Computed values

r2SCAN run on delafossite AgInO2 [R-3m], Mn substituting for In, 1 in 7 finished: net spin moment of the cell = 4 μB, largest spin moment on one atom = 3.525 μB
PBEsol+D3(BJ) run on Sn2PtS3Se3 [P3m1], Ga substituting for Sn (site 1 of 2), 25% Ga (remark: doubtful: it relaxed to a cell whose proportions differ from the given one's by over 8%) finished: net spin moment of the cell = 0.000 μB, largest spin moment on one atom = 0.000 μB
LDA run on Hg₁₀SSeTe₈ [No. 1], antimony substitutional on tellurium (Sb_Te) (site 7 of 8), site fraction 1/16 (remark: doubtful) finished: net spin moment of the cell = 0.492 μB, largest spin moment on one atom = 0.115 μB
r2SCAN+rVV10 run on SbTe [No. 164], rhenium substitutional on antimony (Re_Sb) (site 2 of 3), site fraction 1/18 (remark: doubtful) finished: net spin moment of the cell = 0.498 μB, largest spin moment on one atom = 0.279 μB
r2SCAN+D3(BJ) run on ZnS (zinc(II) sulfide) [No. 156], carbon substitutional on sulfur (C_S) (site 8 of 8), site fraction 1/24 (remark: doubtful: the moment doesn't fit the electron count, so bands are partly filled on this k-mesh) finished: net spin moment of the cell = 1.75 μB, largest spin moment on one atom = 0.728 μB
r2SCAN run on Cs₂AgAuCl₂Br₄ [No. 139], sulfur substitutional on chlorine (S_Cl), site fraction 1/8 finished: net spin moment of the cell = 1 μB, largest spin moment on one atom = 0.631 μB
r2SCAN run on MgAgAs-type TiPtGe, tantalum substitutional on germanium (Ta_Ge), site fraction 1/8 finished: net spin moment of the cell = 1 μB, largest spin moment on one atom = 0.222 μB
r2SCAN run on andalusite (Al₂SiO₅), cadmium substitutional on aluminum (Cd_Al) (5-fold site), site fraction 1/8 finished: net spin moment of the cell = 1 μB, largest spin moment on one atom = 0.189 μB
HSE06 run on Ga5PAs3Sb [R3m], Si substituting for As (site 1 of 3), 1 in 12 (remark: doubtful) finished: net spin moment of the cell = 0.000 μB, largest spin moment on one atom = 0.000 μB
HSE06 run on tetragonal strontium titanium oxide [No. 140], rhodium substitutional on titanium (Rh_Ti), site fraction 1/8 (remark: doubtful) finished: net spin moment of the cell = 1 μB
PBEsol run on NaScAg₂Cl₆ [No. 146], mercury substitutional on silver (Hg_Ag) (site 2 of 2), site fraction 1/8 finished: net spin moment of the cell = 1 μB, largest spin moment on one atom = 0.364 μB
r2SCAN run on La₂GeMoO₈ [No. 82], neutral germanium vacancy (V_Ge), supercell of 48 atoms finished: net spin moment of the cell = 4 μB, largest spin moment on one atom = 0.794 μB